According to BEEF-vdW, Mn substituting for V in FeV2O4 in Fd-3m (1 in 8) (remark: doubtful: it includes the strain energy of another functional's geometry) has a substitution energy of 1.06 eV.

At the HSE06+D3 level, a 2D slab of Ga$_{5}$InSe$_{2}$S$_{4}$ in Cm (2L) shows a calculated band gap of 2.54 eV.

According to r2SCAN+rVV10, the (10-11) surface of Sn4Bi2P in R-3m (11.0 Å film) (remark: doubtful: it includes the strain energy of another functional's geometry) has a surface energy of 0.57 J/m².

At the MACE-MPA-0 (machine-learned potential) level, Sr$_{3}$GeN$_{3}$ in R$\bar{3}$ shows an elastic constant C44 of 33.56 GPa, a Poisson's ratio (Hill average) of 0.245, a longitudinal speed of sound in a polycrystal of 4.778 km/s, a transverse speed of sound in a polycrystal of 2.777 km/s and an elastic Debye temperature of 343.5 K.

According to r2SCAN+D3(BJ), the neutral point defect $\mathrm{S_{i}}$ in Sn$_{4}$GeSSe$_{9}$ in P1 (30 atoms per supercell) (remark: doubtful) has a net spin moment of the cell of 0.244 μB and a largest spin moment on one atom of 0.044 μB.

At the r2SCAN meta-GGA level, the point defect $\mathrm{Mg_{In}}$ in InAg$_{5}$ in R32 (sublattice concentration 1/4) shows a lattice constant a of 5.063 Å, a lattice constant c of 14.44 Å, a mean distance from the doped site to its 12 nearest neighbours of 2.909 Å and a change in volume per atom of -0.755 %.

At the PBEsol+DMFT level, Ta substituting for Sc in ScCo2Sn in Fm-3m (1 in 8) shows a largest lasting moment of a d shell in the paramagnet of 0.502 μB and a largest instantaneous moment of a d shell of 1.428 μB.

At the r2SCAN meta-GGA level, the point defect $\mathrm{Mn_{Cu}}$ (next to 3 Cu and 9 Pt) in CuPt$_{2}$ in P3m1 (sublattice concentration 1/12) shows a lattice constant a of 5.453 Å, a lattice constant c of 6.663 Å, a mean distance from the doped site to its 12 nearest neighbours of 2.743 Å and a change in volume per atom of 0.516 %.

At the GGA-PBEsol level, the neutral point defect $\mathrm{Ni_{Ir}}$ (8-fold site) in Al$_{4}$NiPtIr$_{2}$ in P4mm (32 atoms per supercell) shows a density of states within about 0.4 eV of the Fermi level of 0.318 states/eV per atom.

At the HSEsol level, FeScSi in P4/nmm shows a density of states within about 0.4 eV of the Fermi level of 0.476 states/eV per atom.

According to GGA-PBEsol, a CoHfSi(100) slab in P4/nmm (t$_{film}$ = 7.4 Å) has a calculated band gap of 0.00 eV.

According to HSE06 hybrid DFT, the (10-10) surface of ScAuIn in P-62m (11.0 Å film) has a work function of 4.45 eV.

At the optB88-vdW level, a PtTe(101) slab in P4$_{2}$/mmc (t$_{film}$ = 10.2 Å) shows a work function of 5.10 eV.

According to r2SCAN meta-GGA, the (100) surface of Nb2Mo3 in C2/m (19.4 Å film) has a density of states within about 0.2 eV of the Fermi level of 0.620 states/eV per atom.

According to HSE06 hybrid DFT, Ge substituting for As in Sc4AsS4 in I4/m (1 in 4) has a density of states within about 0.4 eV of the Fermi level of 0.231 states/eV per atom.

At the HISS level, the (11-20) surface of Ga2Al2NP3 in R3m (9.2 Å film) shows a calculated smallest direct gap of 2.540 eV.